First-principles data

Calculations on Ba₃Ni₂O₆ [I4/mmm, #139] ((100) biaxial strain, ε = -2.4%) with r²SCAN (remark: doubtful: two programs disagree under PBEsol) yield an energy relative to the unstrained structure of 9.366 meV atom⁻¹.
Calculations on D022 VPt₃ (under biaxial strain of +1.5% in the (100) plane, other dimensions fixed) with MEAM (force field) yield an energy relative to the unstrained structure of 12.12 meV atom⁻¹ and an average in-plane stress (σ_xx + σ_yy)/2 (tensile > 0) of 8.524 GPa.
Calculations on hcp titanium ((112̄0) biaxial strain, ε = +0.5%) with GFN1-xTB (tight binding) yield an energy relative to the unstrained structure of 1.224 meV atom⁻¹ and an average in-plane stress (σ_xx + σ_yy)/2 (tensile > 0) of 1.163 GPa.
Calculations on Pb₄Ga₄GeS₁₂ [P4̄2₁c, #114] ((001) biaxial strain, ε = +2.4%) with PBEsol yield an energy relative to the unstrained structure of 5.029 meV atom⁻¹ and an average in-plane stress (σ_xx + σ_yy)/2 (tensile > 0) of 1.413 GPa.
With PET-OMAD-S (machine-learned potential), we obtain for Ta₂SnO₆ [C2/c, #15] ((010) biaxial strain, ε = -1.5%) an energy relative to the unstrained structure of 3.298 meV atom⁻¹ and an average in-plane stress (σ_xx + σ_yy)/2 (tensile > 0) of -2.777 GPa.
With MACE-MPA-0 (machine-learned potential), we obtain for ZnSiP₂ (zinc silicon phosphide) [Pna2₁, #33] (uniaxial [100] strain of -0.75%) an energy relative to the unstrained structure of 0.364 meV atom⁻¹ and an axial stress under uniaxial loading (tensile positive) of -0.794 GPa.
With LDA, we obtain for CoNiInSb [Pmma, #51] ((100) biaxial strain, ε = -1.5%) (remark: doubtful) an energy relative to the unstrained structure of 2.189 meV atom⁻¹ and an average in-plane stress (σ_xx + σ_yy)/2 (tensile > 0) of -2.175 GPa.
Calculations on In4GaP4Bi [R3m] (-2% biaxial strain in the (0001) plane) with PET-MAD-S 1.6 (machine-learned potential) yield an energy relative to the unstrained structure of 7.610 meV atom⁻¹ and an average in-plane stress (σ_xx + σ_yy)/2 (tensile > 0) of -2.283 GPa.
Calculations on Hf₃SSe₃Te₂ [Cm, #8] (uniaxial [010] strain of -0.75%) with r2SCAN+rVV10 yield an energy relative to the unstrained structure of 0.583 meV atom⁻¹ and an axial stress under uniaxial loading (tensile positive) of -0.795 GPa.
Calculations on URe₂ [P6₃/mmc, #194] (uniaxial [0001] strain of +3%) with PBEsol (remark: doubtful) yield an energy relative to the unstrained structure of 8.479 meV atom⁻¹.
With GFN1-xTB (tight binding), we obtain for Nb (niobium metal) (under biaxial strain of +1.6% in the (110) plane, other dimensions fixed) an energy relative to the unstrained structure of 7.842 meV atom⁻¹ and an average in-plane stress (σ_xx + σ_yy)/2 (tensile > 0) of 3.064 GPa.
With rigid-ion Morse (force field), we obtain for SrSnO3 [Imma] (-1% biaxial strain in the (100) plane) an energy relative to the unstrained structure of 2.611 meV atom⁻¹ and an average in-plane stress (σ_xx + σ_yy)/2 (tensile > 0) of -3.164 GPa.
Calculations on NbV₄Rh [F4̄3m, #216] (uniaxial [001] strain of +3%, laterally clamped) with PET-MAD-S 1.6 (machine-learned potential) yield an energy relative to the unstrained structure of 8.465 meV atom⁻¹ and an axial stress under uniaxial loading (tensile positive) of 6.371 GPa.
Calculations on WAlO4 [Cmmm] (-1.5% uniaxial strain along [010]) with PET-OMAD-S (machine-learned potential) yield an energy relative to the unstrained structure of 2.718 meV atom⁻¹ and an axial stress under uniaxial loading (tensile positive) of -5.949 GPa.
Calculations on ZnAl₂Se₄ (zinc aluminum selenide) [R3̄m, #166] ((0001) biaxial strain, ε = +1%) with MACE-MPA-0+D3(BJ) (machine-learned potential) yield an energy relative to the unstrained structure of 1.680 meV atom⁻¹ and an average in-plane stress (σ_xx + σ_yy)/2 (tensile > 0) of 1.146 GPa.
Calculations on Bi₈Te₃ [R3̄m, #166] ((0001) biaxial strain, ε = -1.5%) with PBEsol yield an energy relative to the unstrained structure of 3.278 meV atom⁻¹ and an average in-plane stress (σ_xx + σ_yy)/2 (tensile > 0) of -1.020 GPa.